First-principles data

Compound & Space group & Case & Theory & Remark & Substitution energy [eV] \\
\hline
Zr$_{3}$O & P6$_{3}$22 & Co$_{Zr}$, 1 of 18 replaced & DFT (PBEsol) & - & 1.87 \\
BaRh$_{4}$O$_{8}$ & R-3m & P$_{O}$ (site 1 of 2), 1 of 16 replaced & SevenNet-l3i5 (machine-learned potential) & - & 2.77 \\
Co$_{2}$Pd$_{9}$Au & P4/mmm & Ni$_{Co}$, 1 of 8 replaced & DFT (PBEsol) & - & -0.09 \\
Rb2SeCl6 & Fm-3m & W substituting for Se, 1 in 4 & PET-OMat-S (machine-learned potential) & - & -2.36 \\
L12 Fe3Ga & Pm-3m & Pd substituting for Fe, 1 in 24 & r2SCAN meta-GGA & doubtful: it includes the strain energy of another functional's geometry & -0.04 \\
Zr3S2Te4 & P3m1 & Nb substituting for Zr (site 2 of 3), 1 in 12 & rev-vdW-DF2 & doubtful: it includes the strain energy of another functional's geometry & 1.58 \\
Mg$_{4}$IrPtAl$_{2}$ & P-6m2 & Ag$_{Pt}$, 1 of 4 replaced & DFT (PBEsol) & doubtful & 2.06 \\
Ra$_{2}$CuPoO$_{6}$ & Fm-3m & Se$_{Po}$, 1 of 4 replaced & HSE06 hybrid DFT & doubtful: it includes the strain energy of another functional's geometry & -0.52 \\
stannite Cu$_{2}$HgSiTe$_{4}$ & I-42m & Sn$_{Cu}$, 1 of 8 replaced & DFT-LDA & doubtful: it includes the strain energy of another functional's geometry & 1.79 \\
V$_{2}$TaMoS$_{8}$ & P-6m2 & Cl$_{S}$ (site 4 of 4), 1 of 24 replaced & rVV10 & - & -0.59 \\
alpha-lead dioxide & Pbcn & Pt$_{Pb}$, 1 of 8 replaced & HSE06 hybrid DFT & doubtful: it includes the strain energy of another functional's geometry & 1.17 \\
In$_{6}$NP$_{4}$As & P3m1 & Sn$_{In}$ (site 2 of 6), 1 of 18 replaced & r2SCAN+D3(BJ)-ATM & doubtful & 0.91 \\
La$_{2}$PdSi$_{3}$ & Fmmm & Y$_{La}$ (next to 4 Pd and 8 Si), 1 of 8 replaced & r2SCAN+SOC & doubtful: it includes the strain energy of another functional's geometry & 0.11 \\
Pb$_{5}$CdSe$_{3}$Te$_{3}$ & Pmm2 & Al$_{Pb}$ (site 3 of 5), 1 of 10 replaced & HSE06 hybrid DFT & doubtful: it includes the strain energy of another functional's geometry & 0.48 \\
BaPtSnGe$_{2}$ & I4mm & Pd$_{Pt}$, 1 of 5 replaced & r2SCAN meta-GGA & - & 0.39 \\
Pd$_{3}$Ag$_{13}$ & Amm2 & Li$_{Pd}$ (next to 11 Ag and 1 Pd), 1 of 6 replaced & DFT (PBEsol) & - & -0.36 \\
Ca2AsH & Cmcm & Sc substituting for Ca (12-fold site), 1 in 16 & r2SCAN+rVV10+SOC & doubtful: it includes the strain energy of another functional's geometry & 0.61 \\
WPd$_{3}$Cu$_{2}$ & P4/mmm & vanadium at the tungsten position, 1 of 4 replaced & HSE06 hybrid DFT & doubtful: it includes the strain energy of another functional's geometry & -0.62 \\
UWB$_{4}$ & Cmmm & Zr$_{U}$, 1 of 4 replaced & HSE06 hybrid DFT & doubtful: it includes the strain energy of another functional's geometry & 0.31 \\
Ni$_{6}$CuIn$_{5}$ & P-6m2 & Ga$_{In}$ (site 2 of 4), 1 of 15 replaced & BEEF-vdW & - & -0.43 \\
NbAu$_{2}$ & P6/mmm & Zn$_{Nb}$, 1 of 9 replaced & HSE06 hybrid DFT & doubtful: it includes the strain energy of another functional's geometry & 0.94 \\
yttrium oxytungstate & P4$_{2}$/mnm & Sr$_{Y}$, 1 of 8 replaced & MS-PBEl & doubtful: it includes the strain energy of another functional's geometry & 4.25 \\
L12 TaIr$_{3}$ & Pm-3m & W$_{Ta}$, 1 of 8 replaced & DFT (PBEsol) & - & 1.47 \\
Ga$_{4}$Al$_{2}$P$_{3}$Sb$_{3}$ & P3m1 & Zn$_{Ga}$ (site 4 of 4), 1 of 12 replaced & r2SCAN+D3(BJ) & doubtful & 0.07 \\
MoAl & Fd-3m & Ge$_{Al}$, 1 of 16 replaced & HSE06 hybrid DFT & - & 1.16 \\
Cu$_{3}$SbTe$_{4}$ & Pmn2$_{1}$ & Sn$_{Sb}$, 1 of 4 replaced & DFT (PBEsol) & - & -0.74 \\
Ag$_{2}$ZnGeTe$_{4}$ & I-4 & vanadium at the germanium position, 1 of 4 replaced & BEEF-vdW & doubtful: it includes the strain energy of another functional's geometry & 0.12 \\
ferroelectric LiNbO3 & R3c & As substituting for Nb, 1 in 8 & DFT (PBEsol) & - & 5.68 \\
Ba$_{4}$SeTe$_{3}$ & Pmmm & Sb$_{Te}$ (site 2 of 2), 1 of 12 replaced & r2SCAN meta-GGA & - & 2.69 \\
PtPb$_{2}$ & I4/mcm & Bi$_{Pb}$, 1 of 16 replaced & r2SCAN+rVV10 & - & 0.06 \\
CaRh$_{2}$GaSi & I4mm & In$_{Ga}$, 1 of 5 replaced & HSE06 hybrid DFT & - & 0.92 \\
Rb$_{2}$LiInF$_{6}$ & Fm-3m & Ba$_{Rb}$, 1 of 8 replaced & DFT (PBEsol) & - & -0.75 \\